Simulation summary

We ran r²SCAN+rVV10 on CrSiSe$_{3}$ (R$\bar{3}$) and found that its volume is 22.0 Å³/atom.